Computed values

BiAs3Al4O12 (R3m)
functional: MACE-MPA-0 (machine-learned potential)
formation energy referenced to the R3m phases of BiAlO₃ and AsAlO₃: 11.57 meV atom⁻¹

BiAsAl₂O₆ (Pm)
functional: PBE+D3(BJ)
remark: doubtful: it includes the strain energy of another functional's geometry
formation energy referenced to the R3m phases of BiAlO₃ and AsAlO₃: 13.46 meV atom⁻¹